First-principles data

formula; case; theory; remark; result
the gas-phase reaction Ge(OtBu)2 → Ge(OH)(OtBu) + Me2C=CH2; -; r2SCAN-D4//PBE0-D3(BJ); not checked against measurements; enthalpy of activation at 298 K (one step) 208.5 kJ mol⁻¹
the gas-phase reaction GeMe3(NHEt) → GeMe3(NH2) + C2H4; -; ωB97M(2)//PBE0-D3(BJ); not checked against measurements; enthalpy of activation at 298 K (one step) 269.9 kJ mol⁻¹
TiF₄ + SiH₂Cl₂ → Ti(SiHCl₂)F₃ + HF (silylation, gas phase); -; PBE0-D3(BJ)//ωB97X-D3(BJ); not checked against measurements; enthalpy of activation at 298 K (singlet pathway, from separated reactants) 198.6 kJ mol⁻¹
gas-phase abstraction Ir(acac)(cod) + OH → Ir(CH3C(O)CHC(CH2)O)(cod) + H2O; acac: acetylacetonate, cod: 1,5-cyclooctadiene; ωB97M-V//ωB97X-D3(BJ); "this method missed its lab check on activation energies; part of the path wasn't followed, so the barrier may be higher"; ΔH‡(298 K) relative to separated reactants on the doublet surface -33.0 kJ mol⁻¹
the gas-phase reaction ZrCl3(OEt) → ZrCl3(OH) + C2H4; -; CCSD(T)//PBE0-D3(BJ); not checked against measurements; enthalpy of activation at 298 K (one step) 254.8 kJ mol⁻¹
gas-phase reaction Al(CH3CH(CH3)O)(CH3)2 + Si(NH2)4 → Al(CH3CH(CH3)O)(CH3)(NH2) + Si(CH3)(NH2)3; "second reactant: a molecular model of an amino group; surface modeled: silicon nitride"; PBE0-D3(BJ)//ωB97X-D3(BJ); "not checked against measurements; another of the model's groups binds in the highest saddle, which may lie too low"; enthalpy of activation at 298 K (singlet pathway, from separated reactants) 21.8 kJ mol⁻¹
insertion channel of the gas-phase SiF₂ + SiHCl₃ reaction leading to SiHCl₂SiClF₂; -; ωB97M-V//ωB97X-D3(BJ); this method missed its lab check on activation energies; enthalpy of activation at 298 K (singlet pathway, from separated reactants) 70.6 kJ mol⁻¹
the gas-phase silylation Pt(CH3)3Cp + SiH4 → Pt(SiH3)(CH3)3 + CpH; -; PBE0-D3(BJ)//ωB97X-D3(BJ); not checked against measurements; enthalpy of activation at 298 K (singlet pathway, from separated reactants) 112.2 kJ mol⁻¹
gas-phase reaction Mg(NEtMe)2 → MgH(NEtMe) + MeN=CHMe; -; PBE0-D3(BJ); "not checked against measurements; the saddle lies below the separated products"; "enthalpy of activation at 298 K (one step) 116.7 kJ mol⁻¹; STS − S_reactants at 298 K and 1 bar, single step 0 J/(mol K)"
gas-phase reaction TiCp(OMe)3 + H2 → TiCpH(OMe)2 + MeOH; -; r2SCAN-D4//PBE0-D3(BJ); not checked against measurements; enthalpy of activation, ΔH‡, at T = 298 K for a single step, with separated reactants as the zero of enthalpy 136.7 kJ mol⁻¹
protonolysis reaction ZrCl₄(g) + N₂H₄(g) → Zr(NH₂NH)Cl₃(g) + HCl(g); -; PW6B95-D3(BJ)//ωB97X-D3(BJ); "the same calculation in ωB97M-V missed its lab check on activation energies; the saddle lies below the separated products"; enthalpy of activation at 298 K (singlet pathway, from separated reactants) 15.8 kJ mol⁻¹
the gas-phase reaction Hf(CH3)2Cp2 + SiF(OH)(OSiH3)2 → Hf(OSiF(OSiH3)2)(CH3)2Cp + CpH; "second reactant: a molecular model of a silanol beside a fluoride; surface modeled: silica"; r2SCAN-D4//ωB97X-D3(BJ); "not checked against measurements; part of the path wasn't followed, so the barrier may be higher"; enthalpy of activation at 298 K (singlet pathway, from separated reactants) 40.5 kJ mol⁻¹
the gas-phase reaction NiCl2 + H2 → NiHCl + HCl; -; CCSD(T)//ωB97M-V; "not checked against measurements; the saddle lies below the separated products; the program warned about an electronic state; a large T1 diagnostic; oxidative addition wasn't searched"; enthalpy of activation, ΔH‡, at T = 298 K for a single step, with separated reactants as the zero of enthalpy 103.6 kJ mol⁻¹
oxidative addition reaction PtCl₂(CO)₂ + CH₃OH → PtH(CH₃O)Cl₂(CO)₂ in the gas phase; -; CCSD(T)//ωB97X-D3(BJ); "the same calculation in ωB97M-V missed its lab check on activation energies; its basis overbinds saddles with such heavy atoms, so the barrier is probably too low"; enthalpy of activation at 298 K (singlet pathway, from separated reactants) 251.1 kJ mol⁻¹
gas-phase reaction Si(CH3)3(OC(CH3)(CHC(CH3)(O))) → Si(CH2)(CH3)(OC(CH3)(CHC(CH3)(O))) + CH4; -; rev-vdW-DF2//PBE0-D3(BJ); the same calculation in ωB97M-V missed its lab check on main-group barriers; activation enthalpy at 298 K (one step) 274.3 kJ mol⁻¹
the gas-phase oxidative addition PtCl2(CO)2 + SiH2Cl2 → Pt(SiH2Cl)Cl3(CO)2; -; PBE0-D3(BJ)//ωB97X-D3(BJ); "the same calculation in ωB97M-V missed its lab check on activation energies; part of the path wasn't followed, so the barrier may be higher"; enthalpy of activation at 298 K (singlet pathway, from separated reactants) 179.4 kJ mol⁻¹